Calculations on the reaction SiH2Cl2(g) → SiH2Cl* + Cl* (dissociative adsorption; SiH2Cl goes to the Ge atom and Cl to the Sn atom) at the two atoms of one dimer (bare Ge and bare Sn) on otherwise H-covered Ge(001)-2×1 (2.56 nm² cell) with r²SCAN+rVV10 yield a length of the new Si-Ge bond in the product of 2.37 Å and a length of the new Cl-Sn bond in the product of 2.37 Å.
Calculations on the surface step HCOOH* + Cl* → HCOO* + HCl* on the (0001) face of ruthenium with RPBE//rev-vdW-DF2 yield an activation barrier from the separately adsorbed reactants of 1.08 eV.
With transition-state theory on rev-vdW-DF2//r²SCAN+rVV10, we obtain for tetrakis(dimethylamido)hafnium adsorbed on a full inhibitor layer of (dimethylamino)trimethylsilane (bound by SiMe3(NMe2) + H* → SiC3H9* + C2H7N; 0.7 per nm²) on methylated amorphous SiO2 (a model of SiOCH), with 2.8 Si-CH3 and 1.4 OH per nm² (1.45 nm² cell, gas at 10 Pa) (remark: not checked against measurements; one patch of a glass that a learned potential made; the slab may have a lower form; with estimated vibrations) a log10 of the equilibrium fractional coverage by the intact molecule, ignoring reactions (250 °C) of -8.7.
Calculations on a Si dangling bond (backed by three Si, a model of the Pb1 centre) near the interface of SiO2 on Si(001) (model 2) (1.1 Å into the Si from interface 2, total charge 0, reaction: Si• + H2 → Si-H + H) with RPBE (remark: one path at one site in one model; the released atom ends up bonded, not free; the same calculation in HSE06 missed its lab check) yield a forward barrier of 0.89 eV, a reverse barrier of 0.52 eV and a reaction energy (final less initial state) of 0.37 eV.
Calculations on an unsupported 6-cation-layer (100) slab cleaved from ferroelectric o-Hf0.5Zr0.5O2 (Pca21) (c as the polar axis, Hf layers alternating with Zr layers, each surface carrying 1 adsorbed H2O per 26 Å²) with PBEsol on r²SCAN+rVV10 geometries (remark: not checked against measurements; sensitive to the arrangement of H) yield a vacuum level at the polarization's positive face minus that at its negative face of -0.18 eV.
With r²SCAN-D4//ωB97X-D3(BJ), we obtain for the gas-phase ion-pair formation e⁻ + SiI(OMe)3 → Si(OMe)3⁺ + I⁻ + e⁻ (remark: not checked against measurements) a thermochemical threshold energy at 0 K of 6.70 eV.
Calculations on H interstitial in amorphous In-Ga-Zn-O (In:Ga:Zn = 1:1:4) (156-atom model no. 6) with r²SCAN + transition-state theory (remark: a learned potential made the glass; the activation energy is too high, to judge by measurements) yield a log10 of the defect's diffusivity in cm²/s (charge +1, at 100 °C) of -16.3, a log10 of the defect's diffusivity in cm²/s (charge +1, at 200 °C) of -13.1, a log10 of the defect's diffusivity in cm²/s (charge +1, at 300 °C) of -10.9 and a log10 of the defect's diffusivity in cm²/s (charge +1, at 400 °C) of -9.4.
Calculations on dissociative electron attachment to gas-phase MoOCl(NH2) forming NH2⁻ and MoOCl with PBE0-D3(BJ)//ωB97X-D3(BJ) (remark: not checked against measurements; a ground state's spin is unsure) yield a thermochemical threshold energy at 0 K of 3.11 eV.
With harmonic transition-state theory on r²SCAN+rVV10//rev-vdW-DF2, we obtain for SiH2N(CH3)2(ads) → SiHN(CH3)2(ads) + H(ads) on Si-terminated tetragonal MoSi2(112) (remark: the same calculation in rev-vdW-DF2 missed its lab check on barriers; the surface itself rearranges) a log10 of the backward rate constant in s⁻¹ (300 °C, per site at unit coverages) of 5.3.
Calculations on a Ge dangling bond (backed by two Ge and one O) with added Cl near the interface of SiO2 on Ge(001) (0.6 Å into the Ge from interface 1) with r²SCAN (remark: one site in one model; shallow levels aren't counted; a lower structure may be missing) yield a stable charge across the gap of Ge of 0.00 e.
With RPBE//rev-vdW-DF2, we obtain for the reaction Ti(N(CH3)2)2Cl2* → Ti(N(CH3)2)2Cl* + Cl* on Al-terminated γ-TiAl(110) (remark: this method puts whole depositions too far uphill) a reaction energy (each species adsorbed separately) of 0.00 eV.
Calculations on NO2 on an otherwise clean Cu(111) surface (associative (non-dissociative) adsorption at 1.14 nm⁻²) with vdW-DF2 yield a shortest bond from adsorbate O to surface Cu of 2.10 Å.
Calculations on polar orthorhombic (Pca21) ZrO2 with Gd on 6.25% of the cation sites, Ti on 3.12% of the cation sites and compensating vacancies on 1.56% of the O sites (stress-free, one quasi-random Zr29Gd2TiO63 cell, uniform polarization reversal with oxygen crossing the cation planes, through Pbcm) with r²SCAN (remark: not checked against measurements) yield a switching barrier of 130.9 meV per formula unit, an energy of the reversed state relative to the start, with the dopants left in place of 7.2 meV per formula unit and a spontaneous polarization (half the charge switched along c) of 68.5 μC/cm².
With transition-state theory on HSE06-D3(BJ) on r²SCAN+rVV10 geometries, we obtain for one Kr atom on free-standing graphene with a six-atom hole (one ring) (remark: not checked against measurements; rough, by a factor of ten or more; no tunnelling) a log10 of the rate of crossing the barrier through the sheet in s⁻¹ (per opening, from the gas at 1 bar, 25 °C) of -1.7 and a log10 of the rate of crossing the barrier through the sheet in s⁻¹ (per opening, from the gas at 1 bar, 400 °C) of 2.7.
Calculations on the sublimation Zn2(C10H24N3O)2(Me)2(s) → Zn2(C10H24N3O)2(Me)2(g) (C10H24N3O has SMILES CN(C)CC([O-])(CN(C)C)CN(C)C) (P21/c molecular crystal with 2 formula units in the primitive unit cell) with rev-vdW-DF2 (remark: this method missed its lab check on differences between like compounds; probably too high, as the crystal has no thermal expansion or disorder) yield a sublimation entropy at 298 K and 1 bar of 284 J/(mol K).
With r²SCAN-D4/SMD//B3LYP-D4 with no outer waters, we obtain for the aqueous conversion of [Ge(HO2)(OH)3(H2O)] (trigonal bipyramidal, singlet, ligand bound by 1 O, protonated at O) to [Ge(HO2)(OH)3] (tetrahedral, singlet, ligand bound by 1 O, protonated at O) (balanced by liquid water; ligand, in any protonation state: peroxide) (remark: not checked against measurements) a standard Gibbs energy change at 25 °C of -14.8 kJ/mol.
With ωB97M-V//r²SCAN+rVV10, we obtain for NF3 adsorbed on fluorinated wurtzite ZnO(10-10), with 11.9 F per nm² (coverage 0.75 per nm², intact) (remark: not checked against measurements; the surface is metastable, as it has a lower form; at best metastable, as a reacted form is lower in r2SCAN+rVV10) an adsorption energy (negative if bound) of -0.29 eV.
With rev-vdW-DF2, we obtain for the ZnCl/Ir(111) adsorption system a net Bader charge on the adsorbate of 0.19 e, a work function change on adsorption (one adsorbate per 1.03 nm²) of 0.67 eV and a highest harmonic wavenumber of the adsorbate of 412 cm-1.
Calculations on the metathesis reaction Ta(CH3)3Cl2 + Al(CH3)3 → Ta(CH3)4Cl + Al(CH3)2Cl in the gas phase with ωB97M-V//ωB97X-D3(BJ) (remark: not checked against measurements) yield a reaction enthalpy at 298 K of 20.0 kJ/mol, a Gibbs energy of reaction at 100 °C and 1 bar of 12.0 kJ/mol, a Gibbs energy of reaction at 200 °C and 1 bar of 9.3 kJ/mol, a Gibbs energy of reaction at 300 °C and 1 bar of 6.5 kJ/mol and a Gibbs energy of reaction at 400 °C and 1 bar of 3.7 kJ/mol.
With LAK, we obtain for hcp rhenium (remark: not checked against measurements; the lattice has imaginary phonons at 295 K in one or more functionals) a product ρλ of resistivity and mean free path (constant mean free path, along a) of 7.94 ×10⁻¹⁶ Ω m², a product ρλ of resistivity and mean free path (constant mean free path, along c) of 4.65 ×10⁻¹⁶ Ω m² and a product ρλ of resistivity and mean free path (constant mean free path, averaged over directions) of 6.42 ×10⁻¹⁶ Ω m².
With r²SCAN+rVV10, we obtain for the etch step *TaCl + *Cl → TaCl2(g) (the Ta is an adatom, and takes Cl from the terrace) on Ta(110) + 3.3 Cl nm⁻² (terrace) (1.23 nm^2 surface supercell) (remark: not checked against measurements) an activation barrier of 0.38 eV and a reverse barrier (from the adsorbed products) of 0.49 eV.
With r²SCAN+rVV10//rev-vdW-DF2, we obtain for the dissociation of adsorbed SiH2F into adsorbed SiHF and H on W(110) (remark: not checked against measurements) a reaction energy (each species adsorbed separately) of -0.45 eV.
With r²SCAN with semicore states, we obtain for an O atom (bonded to 2 In and 1 Ga at 1.96 to 2.09 Å) in amorphous InGaZnO_x (In/Ga/Zn molar ratio 3/2/1) (defect-free quenched configuration #1) (remark: such values missed their lab check; a learned potential made the glass) a quadrupole coupling C_Q of ¹⁷O of 4.85 MHz.
Calculations on a Ga atom (bonded to 4 O; 3.67 Å from the defect) at an O vacancy (charge 0; the missing O was bonded to 1 In and 3 Zn; nearest metals Zn at 1.6 Å, Zn at 1.8 Å, In at 1.9 Å, Zn at 2.5 Å and Ga at 3.3 Å) in non-crystalline InGaZnO4 with HSE06 on r²SCAN geometries (remark: such values missed their lab check; a learned potential made the glass) yield a quadrupole coupling C_Q of ⁷¹Ga of 13.2 MHz.
With DD-r²SCAN, we obtain for a H–B defect pair (H(i)–B(Mg)) in rock-salt magnesium oxide (lowest-energy configuration for each charge state) (remark: not checked against measurements) a transition level above valence band (+2/0) of 4.41 eV, a pressure coefficient of the transition level's height above the valence band (+2/0) of -6 meV/GPa and a pressure coefficient of the transition level's depth below the conduction band (+2/0) of 71 meV/GPa.
Calculations on the reaction BuCCH → C6H9* + H* (by C-H scission, with the H going to the surface's N; BuCCH = 1-hexyne) on clean TiN(100) (supercell area 1.16 nm², p_gas = 10 Pa) with transition-state theory on r²SCAN+rVV10 (remark: this method missed its lab check on sticking probabilities; the product can fall back, so it assumes a further step that takes 1 s; with estimated vibrations) yield a log10 of the net rate per site in s⁻¹, ignoring competing reactions (150 °C) of -10.0, a log10 of the net rate per site in s⁻¹, ignoring competing reactions (250 °C) of -10.7, a log10 of the net rate per site in s⁻¹, ignoring competing reactions (350 °C) of -11.1 and a log10 of the net rate per site in s⁻¹, ignoring competing reactions (450 °C) of -11.5.
With HSE06-D3(BJ)//r²SCAN+rVV10, we obtain for the reaction Sn* + 4 F* + 4 HCl(g) → Sn vacancy + SnCl4(g) + 4 HF(g) at a top Sn atom (originally bonded to 5 O and 1 F) on fluorine-terminated rutile SnO2(110) at 9.3 F nm⁻² (1.29 nm^2 surface supercell) (remark: r2SCAN+rVV10 missed its lab check on which materials etch; sensitive to the slab's thickness; the last uptake includes an O atom's return to its site) an overall reaction energy per atom removed of 3.90 eV.
With r²SCAN, we obtain for S substituting for Ti at the coincidence interface of C54 TiSi2(001) with bcc Ta(110) (interface of 6:15 surface cells with one solute atom in each 1.18 nm², lattices rotated 10.7° relative to each other, Ta strain components 1.6% and 0.2%, shortest cell edge a and longest c) (remark: not checked against measurements; an idealized interface, with no sites tried inside the Ta; the conductor would break within itself first) a free-surface segregation energy from a substitutional site in bulk TiSi2 (negative if bound) (solute on the Ta fracture surface) of -6.78 eV.
Calculations on fluorite-type scandium dihydride with rev-vdW-DF2 (remark: not checked against measurements) yield a harmonic enthalpy of formation at 298 K (from solid Sc and H2 gas at 1 bar) of -0.704 eV/atom.
With r²SCAN+rVV10, we obtain for the polar Pca2₁ phase of ZrO2 with 12.5 cat.% Sc and 12.5 cat.% Ta (σ = 0, single SQS configuration, Zr24Sc4Ta4O64) (remark: not checked against measurements) a mean optical permittivity of 5.11.
Calculations on a substitutional Cu impurity at the Ge site in rutile germania (space group P42/mnm, tetragonal) (charge -1, spin 1, about D2h symmetry, nucleus: Cu with 6 O at 1.94 to 1.96 Å, part of the defect and with the most spin) with PBEsol on HSE06 geometries yield a net spin on the atom (in its Voronoi cell) of 0.976 electrons.
With r²SCAN+rVV10, we obtain for an isolated slab with 2 metal-atom layers built from bulk antipolar Pbca ZrO2 in the (001) orientation (orientation given in the axes of a 10.1 × 5.3 × 5.1 Å cell, both faces clean) (remark: not checked against measurements; the film left that phase as it relaxed, and what it became depends on the search) a mean cation Bader charge in cation layer 1 (counted from the surface, mean of both faces) of 2.60 e.